DFT results

r2SCAN predicts that tetragonal Sc₂AuIn intermetallic [P4/mmm, no. 123] (at 0.5 GPa) has a volumetric change of -0.552 %.
r2SCAN gives VTiSiC3 [P3m1] (at 1.5 GPa) a volumetric change of -0.740 %.
r2SCAN gives InAl2N3 [P-3m1] (at 3 GPa) a volumetric change of -1.207 %.
r2SCAN gives wurtzite beryllium sulphide (at 1.5 GPa) a volumetric change of -1.493 %.
r2SCAN predicts that rhombohedral InGa₄N₂As₃ [R3m, no. 160] (at 1.5 GPa) has a volumetric change of -1.714 %.
r2SCAN gives trigonal Cs₂PbF₆ (cesium lead fluoride) [P3̄m1, no. 164] (at 3 GPa) a volumetric change of -8.882 %.
r2SCAN predicts that rhombohedral SrAg₂PbCl₆ (strontium silver lead chloride) [R3̄, no. 148] (at 4.5 GPa) has a volumetric change of -14.56 %.
r2SCAN predicts that rhombohedral MgHg₃ZnTe₅ (magnesium mercury zinc telluride) [R3m, no. 160] (at 4.5 GPa) has a volumetric change of -8.530 %.
HSE06 gives tetragonal ScAlN₂ (scandium aluminum nitride) [P4/mmm, no. 123] (at 1.5 GPa) a volumetric change of -0.626 %.
r2SCAN predicts that trigonal Ga₃AsSb₂ [P3m1, no. 156] (at 2 GPa) has a volumetric change of -3.167 %.
r2SCAN predicts that trigonal BaPbWO₆ (barium lead tungsten oxide) [P312, no. 149] (at 6 GPa) has a volumetric change of -7.405 %.
r2SCAN+D3(BJ) gives trigonal ZrSnPt₃Se₁₀ (zirconium tin platinum selenide) [P3m1, no. 156] (at 6 GPa) a volumetric change of -10.57 %.
r2SCAN predicts that tetragonal NaMgAsO₄ [I4̄, no. 82] (at 10 GPa) has a volumetric change of -15.96 %.
r2SCAN predicts that tetragonal GeS₂ (germanium(IV) sulfide) [I4̄2d, no. 122] (at 2 GPa) has a volumetric change of -7.459 %.
r2SCAN predicts that In2AsN [P4/mmm] (at 2 GPa) has a volumetric change of -1.935 %.
r2SCAN gives MoRu2Ni [P-6m2] (at 1.5 GPa) a volumetric change of -0.533 %.
r2SCAN predicts that rhombohedral MgZnSe₂ (magnesium zinc selenide) [R3m, no. 160] (at 1.5 GPa) has a volumetric change of -2.482 %.
r2SCAN gives Au2Cu3 [I4/mmm] (at 3 GPa) a volumetric change of -1.825 %.
r2SCAN+D3(BJ) gives hexagonal GeSiC₂ [P6̄m2, no. 187] (at 3 GPa) a volumetric change of -7.934 %.
HSE06 predicts that tetragonal KNa₂VO₄ (potassium sodium vanadium oxide) [I4̄2m, no. 121] (at 2.5 GPa) has a volumetric change of -5.470 %.
HSE06 predicts that anatase-type zirconium dioxide (at 4 GPa) has a volumetric change of -2.017 %.
HSE06+D3 predicts that trigonal Mg₂Al₂S₃Te₂ [P3̄m1, no. 164] (at 4.5 GPa) has a volumetric change of -9.284 %.
HSE06+D3 predicts that 1T-hafnium disulphide (at 8 GPa) has a volumetric change of -15.48 %.
r2SCAN predicts that h-magnesia [P6₃/mmc, no. 194] (at 8 GPa) has a volumetric change of -4.980 %.
r2SCAN gives hexagonal SiGe [P6̄m2, no. 187] (at 6 GPa) a volumetric change of -5.990 %.
r2SCAN gives trigonal Al₃AsSb₂ [P3m1, no. 156] (at 2 GPa) a volumetric change of -3.038 %.
r2SCAN+D3(BJ) predicts that rhombohedral AlSiS [R3̄m, no. 166] (at 4 GPa) has a volumetric change of -6.870 %.
r2SCAN gives delafossite CuGaO2 [R-3m] (at 5 GPa) a volumetric change of -2.792 %.
PBEsol predicts that tetragonal Ba₃Ti₂S₇ (barium titanium sulfide) [I4/mmm, no. 139] (at 0.5 GPa) has a volumetric change of -0.726 %.
r2SCAN gives rhombohedral CsNa₂RhCl₆ (cesium sodium rhodium chloride) [R3̄, no. 148] (at 2 GPa) a volumetric change of -11.30 %.
r2SCAN+D3(BJ) gives rhombohedral Sb₂Se₂Te [R3̄m, no. 166] (at 3 GPa) a volumetric change of -6.504 %.
r2SCAN predicts that tetragonal InGa₂P₂As [I4̄m2, no. 119] (at 6 GPa) has a volumetric change of -6.592 %.